{"compound": "L12 TaRh3", "method": "r2SCAN, corrected for spin-orbit coupling", "formation energy from the elements [eV per atom]": -0.65}